First-principles data

At the ωB97M-V//ωB97X-D3(BJ) level, gaseous MnCp(CO)2(NH3)⁻ (in loosely held pieces, anion of: amminedicarbonyl(cyclopentadienyl)manganese) shows a spin multiplicity of the lowest electronic state of 2.
According to ωB97M-V//ωB97X-D3(BJ), gaseous Ru(acac)2Cl (acac: acetylacetonate) has a spin multiplicity M of the ground electronic state of 2.
At the ωB97M-V//ωB97X-D3(BJ) level, gaseous VCl3I shows a spin multiplicity M of the ground electronic state of 2.
According to ωB97M-V//ωB97X-D3(BJ), gaseous Re(SiClF2)Cl4 has a spin multiplicity M of the ground electronic state of 3.
At the ωB97M-V//ωB97X-D3(BJ) level, gaseous W(OSiH3)Cl4 shows a spin multiplicity M of the ground electronic state of 2.
At the ωB97M-V//ωB97X-D3(BJ) level, gaseous Fe(OAc)3⁺ (cation of: tris(acetato)iron) shows a spin multiplicity of the lowest electronic state of 3.
At the ωB97M-V//ωB97X-D3(BJ) level, gaseous Cu(SiCl3)(dmap) (dmap: 1-dimethylamino-2-propoxide) shows a spin multiplicity M of the ground electronic state of 2.
According to ωB97M-V//ωB97X-D3(BJ), gaseous PtCp(OH)3 has a spin multiplicity M of the ground electronic state of 1.
According to ωB97M-V//ωB97X-D3(BJ), gaseous MnCp(CO)(CNMe) (name: carbonyl(cyclopentadienyl)(methyl isocyanide)manganese) (remark: a ground state's spin is unsure) has a spin multiplicity of the lowest electronic state of 3.
According to ωB97M-V//ωB97X-D3(BJ), gaseous Mo(PH2)Cl3 has a spin multiplicity M of the ground electronic state of 3.
According to ωB97M-V//ωB97X-D3(BJ), gaseous Fe(C6H6)(C4H6)⁻ (anion of: (benzene)(butadiene)iron) (remark: the ion is at best metastable) has a spin multiplicity of the lowest electronic state of 2.
At the ωB97M-V//ωB97X-D3(BJ) level, gaseous MnCp(CO)(NCMe)⁺ (cation of: (acetonitrile)(carbonyl)(cyclopentadienyl)manganese) (remark: a ground state's spin is unsure) shows a spin multiplicity of the lowest electronic state of 6.
At the ωB97M-V//ωB97X-D3(BJ) level, gaseous Ni(OH)(dmamp)⁺ (cation of: (1-dimethylamino-2-methyl-2-propoxo)(hydroxo)nickel) shows a spin multiplicity of the lowest electronic state of 2.